DFT results

Pt substituting for Ni (Pt$_\text{Ni}$) (site 4 of 4) in tetragonal Ni$_{9}$Sn$_{2}$Sb (space group P4/mmm) (1 of 36 replaced) was studied in r2SCAN+rVV10 (remark: doubtful: it includes the strain energy of another functional's geometry), where its substitution energy E$_{sub}$ equals -0.2 eV.
Hf2GaN (space group P63/mmc) was studied in GGA-PBEsol, where its formation energy from the elements equals -1.2 eV per atom.
Within r2SCAN+rVV10, Bi substituting for As (8-fold site) in V3As2 (space group P4/m) (1 in 16) (remark: doubtful) is found to have a DOS within ~0.4 eV of E$_{F}$ of 0.596 states/eV per atom, a spin polarisation near the Fermi level of 9.48 %, a total spin moment m$_{s}$ of the cell of 22.58 μB and a maximum atom-resolved spin moment of 1.929 μB.
orthorhombic Rh$_{5}$SiGe$_{2}$ (space group Pmc2$_{1}$) was studied in optB88-vdW (remark: doubtful: it includes the strain energy of another functional's geometry), where its formation energy from the elements equals -0.4 eV per atom.
The (110) surface of Heusler HoCu2In (film thickness 4.6 Å) was studied in GGA-PBEsol, where its net spin moment equals 0.9 μB per atom.
Within r²SCAN, Mn substituting for Fe (Mn$_\text{Fe}$) (next to 4 Fe and 4 Ni) in tetragonal Fe$_{6}$Co$_{2}$PtNi (space group P4mm) (doped with 4.17% manganese) is found to have a DOS within ~0.4 eV of E$_{F}$ of 0.532 states/eV per atom, a spin polarisation near the Fermi level of -51.29 %, a total spin moment m$_{s}$ of the cell of 89.93 μB and a maximum atom-resolved spin moment of 3.530 μB.
Within MN15-L, Zn substituting for Cu (Zn$_\text{Cu}$) (next to 7 Al and 7 Cu) in rhombohedral Cu$_{4}$Al$_{3}$ (space group R-3) (doped with 12.5% zinc) is found to have a DOS within ~0.4 eV of E$_{F}$ of 0.250 states/eV per atom.
Within r²SCAN, the (0001) surface of Ba3SrPt3 (space group R-3) (12.0 Å film) is found to have a vacuum work function of 2.0 eV.
Within PBEsol+DMFT, a neutral C monovacancy (V$_\text{C}$) in trigonal KNiAu$_{3}$C$_{6}$N$_{6}$ (space group P312) (supercell size: 34 atoms) is found to have a largest paramagnetic-state d-shell local moment at long times of 1.799 μB and a largest unscreened (instantaneous) d-shell local moment of 1.873 μB.
Within PET-OMat-S (machine-learned potential), monoclinic Zr$_{3}$TiNi$_{4}$In$_{2}$Sb$_{2}$ (space group C2) is found to have a G$_{Hill}$ of 67.02 GPa, a Young's modulus (Voigt–Reuss–Hill average) of 168.8 GPa, a highest Γ-point phonon frequency of the simulation cell of 234.5 1/cm, a Ti$_{2}$Ni$_{2}$InSb–Zr$_{2}$Ni$_{2}$InSb mixing energy (I-42d endmembers as reference) of 11.17 meV per atom, a VRH Poisson's ratio of 0.260 and a longitudinal sound velocity v$_{l}$ (polycrystalline) of 5.227 km s⁻¹.
Within rMS-RPBEl, Ba2CuO3 (space group Immm) is found to have a DOS within ~0.4 eV of E$_{F}$ of 0.120 states/eV per atom.
The (110) facet of tetragonal Pb$_{4}$SnS$_{5}$ (space group I4/m) (6.6 Å thin film) was studied in HSE, where its electron affinity (EA) equals 3.0 eV.
Within r2SCAN+SOC, the (110) facet of tetragonal MgWRh$_{2}$ (space group P4/mmm) (4.0 Å thin film) is found to have a theoretical bandgap energy of 0.0 eV.
Within r²SCAN, S substituting for Cl in Fr2ScAgCl6 (space group I4/mmm) (1 in 18) is found to have a substitution energy E$_{sub}$ of 3.0 eV.
Within GGA-PBEsol, monoclinic MgAgCl$_{3}$ (space group P2$_{1}$/m) is found to have a Debye temperature Θ$_{D}$ from the average sound velocity of 187.7 K.
The (11-20) facet of rhombohedral HfV$_{3}$C$_{4}$ (space group R-3m) (4.5 Å thin film) was studied in HSE, where its theoretical bandgap energy equals 0.0 eV.
The (11-20) facet of hexagonal Ca$_{3}$SeC$_{3}$ (space group P-6m2) (4.0 Å thin film) was studied in DFT-LDA, where its electron affinity (EA) equals 2.4 eV.
Within r2SCAN+D3(BJ)-ATM, As substituting for Se (As$_\text{Se}$) (site 2 of 4) in trigonal In$_{5}$Ga$_{3}$Te$_{4}$Se$_{4}$ (space group P3m1) (1 of 12 replaced) (remark: doubtful: it includes the strain energy of another functional's geometry) is found to have a substitution energy E$_{sub}$ of 1.2 eV.
Within HISS, In substituting for Ta (In$_\text{Ta}$) in A15 Ta$_{3}$Sn (1 of 24 replaced) is found to have a DOS within ~0.4 eV of E$_{F}$ of 0.528 states/eV per atom.
Within DFT-LDA, the (001) facet of orthorhombic Y$_{2}$GaTe (space group Cmcm) (10.3 Å thin film) is found to have a vacuum work function of 3.4 eV.
orthorhombic Hf$_{3}$Nb$_{3}$B$_{4}$ (space group Amm2) was studied in r²SCAN, where its crystallographic density D$_{x}$ equals 10.50 g/cm^3, its average nearest-neighbor distance equals 2.253 Å, its a-axis lattice constant equals 3.360 Å, its length of lattice vector b equals 8.997 Å, its length of lattice vector c equals 8.972 Å and its average bond length from Nb to its 6 closest atoms equals 2.625 Å.
trigonal SrAlInGe$_{2}$O$_{8}$ (space group P3) was studied in r²SCAN, where its formation energy from the elements equals -2.3 eV per atom.
Within GGA-PBEsol, W substituting for Sb (W$_\text{Sb}$) in rhombohedral Ca$_{2}$BiSbO$_{6}$ (space group R-3) (1 of 4 replaced) is found to have a substitution energy E$_{sub}$ of -1.7 eV.
Within HSE12, the (110) facet of cubic MgTiZn$_{2}$ (space group Fm-3m) (8.9 Å thin film) is found to have a vacuum work function of 4.3 eV.